Computed values

A Pb substitutional on Hf (14-fold site) in orthorhombic AlHf₃N in Cmcm (1 in 18) was studied in PBEsol, where its density of states within about 0.4 eV of the Fermi level equals 0.533 states/eV per atom.